Simulation summary

tetragonal HfSnO$_{4}$ (I4$_{1}$/a, tetragonal); r²SCAN (remark: doubtful: the cell and its end members may not have kept one structure); energy of mixing from HfO2 and SnO2 in the P42/nmc structure -25.67 meV/atom